First-principles data

CsLiZrF6 (space group P312), (11-20) surface, 8.2 Å film; BEEF-vdW (remark: doubtful: it includes the strain energy of another functional's geometry); surface energy: 0.51 J/m²
tetragonal LaZnGa₃ (space group I4mm, no. 107), Ge_Ga defect (5-fold site), 1/15 substitution; TM; density of states within about 0.4 eV of the Fermi level: 0.294 states/eV per atom
Sr2Ni3 (space group P-3m1), (10-10) surface, 3.5 Å film; TM; density of states within about 0.2 eV of the Fermi level: 0.996 states/eV per atom; spin polarisation near the Fermi level: -35.62 %; largest spin moment on one atom: 0.515 μB
trigonal MgSc₃In₂(101̄0) surface (space group P3̄m1, no. 164), film 12.9 angstroms in thickness; HISS (remark: doubtful: it includes the strain energy of another functional's geometry); surface energy: 1.28 J/m²
monoclinic V₆Mo₂Mn(010) surface (space group C2/m, no. 12), film 4.3 angstroms in thickness; r2SCAN meta-GGA; work function: 4.71 eV
hexagonal KLiS (space group P6₃/mmc, no. 194), Br_S defect, 1/8 substitution; DD-PBE0 (remark: doubtful); net spin moment of the cell: 0.500 μB; largest spin moment on one atom: 0.006 μB
monoclinic Mn₂VS₄(001) surface (space group C2/m, no. 12), film 15.6 angstroms in thickness; DFT (PBEsol); surface energy: 1.50 J/m²
trigonal Ti₃Cu₄Ge₂ (space group P31m, no. 157), Cu_Ti⁰ defect, 27 atoms per supercell; BEEF-vdW; density of states within about 0.4 eV of the Fermi level: 0.584 states/eV per atom
tetragonal Ca₂ScRh₇P₃ (space group I4̄m2, no. 119), La_Ca defect, 1/4 substitution; HSE06 hybrid DFT; density of states within about 0.4 eV of the Fermi level: 0.455 states/eV per atom
CsZnTlF4 (space group Fmm2); GAM; hole mass (harmonic mean over directions): 1.781 m_e
rhombohedral KRuO₃ (space group R3̄m, no. 166); SCAN+rVV10; calculated band gap: 0.00 eV
tetragonal ScTi₄Ir₅(101) surface (space group P4/mmm, no. 123), film 8.7 angstroms in thickness; rMS-RPBEl; work function: 3.69 eV
trigonal Hf₃AuCu₂Zn₃ (space group P31m, no. 157), Hf_Cu⁰ defect, 27-atom supercell, referenced to the pure elements; HSE06 hybrid DFT (remark: doubtful: it includes the strain energy of another functional's geometry); formation energy: 2.98 eV
PdAu2Zn6 (space group C2/m), (100) surface, 16.7 Å film; DFT-LDA; work function: 4.28 eV
orthorhombic HfZrCoNi(110) surface (space group Amm2, no. 38), film 3.8 angstroms in thickness; r2SCAN meta-GGA; mean distance to the nearest neighbour: 2.375 Å; distance between the film's outermost nuclei: 2.440 Å; shortest distance between two atoms: 2.315 Å
cubic MgRuCoSi (space group F4̄3m, no. 216); r2SCAN meta-GGA; lattice constant a: 5.807 Å